First-principles data

At the r2SCAN+rVV10//rev-vdW-DF2 level, solid Ru(C18H30)(cod) (C18H30 has SMILES CCc1c(CC)c(CC)c(CC)c(CC)c1CC) (molecular crystal, space group P-1, 2 formula units per primitive cell) (remark: the same calculation in rev-vdW-DF2 missed its lab check on differences between like compounds) shows an electronic sublimation energy (no vibrational corrections) of 154.6 kJ/mol and a ΔH_sub(298 K) estimated as ΔE_static − 2RT of 149.7 kJ/mol.